DFT results

Task: estimate the PW91 result for the (110) surface plane of fluorite-type Al2Pt (6.3 Å thick film) (remark: doubtful).
Answer: average DOS within approximately ±0.2 eV of the Fermi level 0.596 states/eV per atom

Task: estimate the DFT (PBE) result for the (110) surface plane of B2 MnNi (8.3 Å thick film).
Answer: average DOS within approximately ±0.2 eV of the Fermi level 0.603 states/eV per atom, spin polarization near the Fermi level -33.62 % and maximum atom-resolved spin moment 3.609 Bohr magnetons

Task: estimate the DFT (PBEsol) result for HfCu2P2 [P-3m1].
Answer: average DOS within approximately ±0.2 eV of the Fermi level 0.129 states/eV per atom

Task: estimate the DFT (PBEsol) result for the (010) surface plane of NbTa2CN2 [Amm2] (18.5 Å thick film).
Answer: average DOS within approximately ±0.2 eV of the Fermi level 0.386 states/eV per atom

Task: estimate the SCAN result for a free-standing 2D crystal of NbSeTe [P63mc] (2L).
Answer: average DOS within approximately ±0.2 eV of the Fermi level 0.961 states/eV per atom

Task: estimate the DFT (PBEsol) result for a (001) film of TiGe2 (about 11 Å thick, with Si for the outermost Ti).
Answer: average DOS within approximately ±0.2 eV of the Fermi level 0.408 states/eV per atom

Q: What does r2SCAN+D3(BJ)-ATM+SOC give for bcc Mo?
A: The average DOS within approximately ±0.2 eV of the Fermi level is 0.558 states/eV per atom and the average vF is 8.418 10⁵ m/s.

Q: What does DFT (PBEsol) give for the (110) surface plane of NiFe2 [Cmme] (3.5 Å thick film)?
A: The average DOS within approximately ±0.2 eV of the Fermi level is 1.035 states/eV per atom, the spin polarization near the Fermi level is -65.35 % and the maximum atom-resolved spin moment is 2.689 Bohr magnetons.

Q: What does DFT (PBEsol) give for the (100) surface plane of NbAs2 [C2/m] (16.2 Å thick film)?
A: The average DOS within approximately ±0.2 eV of the Fermi level is 0.380 states/eV per atom.

Q: What does DFT (PBE) give for the (110) surface plane of Cu3Ni2 [I4/mmm] (5.3 Å thick film)?
A: The average DOS within approximately ±0.2 eV of the Fermi level is 1.109 states/eV per atom, the spin polarization near the Fermi level is -63.40 % and the maximum atom-resolved spin moment is 0.424 Bohr magnetons.

Q: What does DFT (PBEsol) give for tetragonal BaFe2As2 [I4/mmm]?
A: The average DOS within approximately ±0.2 eV of the Fermi level is 0.628 states/eV per atom.

Task: estimate the DFT (PBEsol) result for VZrSi [P4/nmm].
Answer: average DOS within approximately ±0.2 eV of the Fermi level 0.500 states/eV per atom

Task: estimate the DFT (PBEsol) result for the (010) surface plane of PbSn2Si [P21/m] (4.4 Å thick film).
Answer: average DOS within approximately ±0.2 eV of the Fermi level 0.465 states/eV per atom

Q: What does MS2 give for the (0001) surface plane of Lu [P63/mmc] (16.4 Å thick film)?
A: The average DOS within approximately ±0.2 eV of the Fermi level is 2.108 states/eV per atom.

Q: What does r2SCAN meta-GGA give for the (001) surface plane of PtCoFe2 [Cmcm] (4.1 Å thick film)?
A: The average DOS within approximately ±0.2 eV of the Fermi level is 0.470 states/eV per atom, the spin polarization near the Fermi level is -44.32 % and the maximum atom-resolved spin moment is 3.275 Bohr magnetons.

Task: estimate the DFT (PBEsol) result for the (010) surface of TiPdSi2 [P21/m] (7.0 Å film).
Answer: average DOS within approximately ±0.2 eV of the Fermi level 0.597 states/eV per atom